Simulation summary

Crystal & Space group & System & Method & Remark & Result \\
\hline
C$_{2}$INO & P$\bar{1}$ & - & r²SCAN+D3(BJ) & doubtful & m$_{h}$* (harmonic average over directions) 2.081 m_0 \\
Pt$_{2}$Cl$_{5}$F$_{3}$ & Cm & - & TASK & doubtful & m$_{h}$* (harmonic average over directions) 2.391 m_0 \\
SnTaSbO$_{6}$ & C2 & - & r²SCAN & - & m$_{h}$* (harmonic average over directions) 1.292 m_0; highest Γ-point phonon frequency of the simulation cell 883.9 cm-1; E$_{mix}$ (ref. SnSb$_{2}$O$_{6}$ and SnTa$_{2}$O$_{6}$, both C2/c) -14.19 meV atom⁻¹ \\
CsRbKP & F-43m & - & GGA-PBEsol & - & m$_{h}$* (harmonic average over directions) 0.836 m_0; G$_{Hill}$ 7.44 GPa; Hill-averaged Young's modulus 19.40 GPa; C$_{11}$ 23.41 GPa; C$_{12}$ 12.90 GPa \\
Sr6Cu2AuBi3 & Immm & - & HISS & doubtful & m$_{h}$* (harmonic average over directions) 0.112 m_0 \\
SbAsV2O8 & P2 & - & r²SCAN & - & m$_{h}$* (harmonic average over directions) 1.455 m_0 \\
Sc$_{3}$Tl$_{2}$InSe$_{6}$ & C2/m & - & r²SCAN+rVV10 & - & m$_{h}$* (harmonic average over directions) 0.228 m_0 \\
Cs$_{2}$Ag$_{2}$SiC$_{3}$ & Pmm2 & - & r²SCAN+D3(BJ) & doubtful & m$_{h}$* (harmonic average over directions) 1.376 m_0 \\
Mg2CuGaSe4 & I-42m & - & LDA & - & m$_{h}$* (harmonic average over directions) 0.377 m_0 \\
MnPtBr6 & R-3 & - & LDA+U & - & m$_{h}$* (harmonic average over directions) 2.079 m_0; maximum local spin moment 4.565 Bohr magnetons \\
ScGaAl$_{2}$N$_{4}$ & P3m1 & - & LDA & - & m$_{h}$* (harmonic average over directions) 0.841 m_0; G$_{Hill}$ 81.47 GPa; Hill-averaged Young's modulus 213.8 GPa; C$_{11}$ 325.3 GPa; C$_{12}$ 127.5 GPa \\
Ag4Au2TaNbSe4S4 & Pmm2 & - & mTASK & - & m$_{h}$* (harmonic average over directions) 0.661 m_0 \\
LiSr$_{2}$NS & P4/mmm & - & TPSS & doubtful: the gap is so narrow that the bands may be inverted & m$_{h}$* (harmonic average over directions) 0.757 m_0 \\
Sc$_{2}$O$_{2}$Se & P$\bar{3}$m1 & - & MS-PBEl & - & m$_{h}$* (harmonic average over directions) 0.521 m_0 \\
cassiterite (tin(IV) oxide) & - & external pressure of 5 GPa & GGA-PBEsol & - & m$_{h}$* (harmonic average over directions) 1.357 m_0 \\
CsPOBrCl$_{3}$ & P1 & - & GGA-PBEsol & doubtful & m$_{h}$* (harmonic average over directions) 3.831 m_0 \\
In$_{3}$AlP$_{3}$Sb & R3m & - & revTPSS & - & m$_{h}$* (harmonic average over directions) 0.168 m_0 \\
Rb$_{3}$AuBr$_{2}$ & I4/mmm & - & MS1 & - & m$_{h}$* (harmonic average over directions) 1.492 m_0 \\
Sc$_{3}$HF$_{2}$Br$_{3}$I$_{3}$ & Cm & - & rVV10 & doubtful & m$_{h}$* (harmonic average over directions) 0.660 m_0 \\
Rb2PI5 & I4mm & - & rMGGAC & - & m$_{h}$* (harmonic average over directions) 1.878 m_0 \\
CdGaAsS & R3m & - & HLE17 & - & m$_{h}$* (harmonic average over directions) 0.153 m_0 \\
CaBi$_{2}$S$_{4}$ & R$\bar{3}$m & - & rev-vdW-DF2 & - & m$_{h}$* (harmonic average over directions) 0.579 m_0; G$_{Hill}$ 23.70 GPa; Hill-averaged Young's modulus 58.50 GPa; C$_{11}$ 92.26 GPa; C$_{12}$ 25.52 GPa \\
CaAlGeH & P3m1 & - & r²SCAN & - & m$_{h}$* (harmonic average over directions) 0.391 m_0 \\
Zn$_{2}$SnTe$_{2}$Se$_{2}$ & P2 & - & HSE & - & m$_{h}$* (harmonic average over directions) 0.261 m_0; E$_{mix}$ (ref. Zn$_{2}$SnSe$_{4}$ and Zn$_{2}$SnTe$_{4}$, both P$\bar{4}$2m) 15.92 meV atom⁻¹ \\